DFT results

| compound | space group | system | functional | WF [eV] |
|---|---|---|---|---|
| ScCoP | Pnma | (010) surface, 5.6 Å film | r²SCAN | 3.83 |
| LaScAgGa | - | (110) film, about 13 Å thick | HSE | 3.16 |